Simulation summary

* C5H7NO5S in P21/c: r²SCAN+rVV10 nearest-neighbour bond length d(H–O) 1.00 angstrom, nearest-neighbour bond length d(H–N) 1.03 angstrom, nearest-neighbour bond length d(C–H) 1.08 angstrom, nearest-neighbour bond length d(C–O) 1.32 angstrom, nearest-neighbour bond length d(O–S) 1.45 angstrom
* Gd3S4 in I-43d: r2SCAN meta-GGA nearest-neighbour bond length d(Gd–S) 2.81 angstrom